Q: What does r²SCAN+U fit to orders, mean field give for Ca4MnO5 (R-3m) (transition: Néel)?
A: The Néel temperature in the mean-field approximation from a fit to the energies of magnetic configurations is 160 K.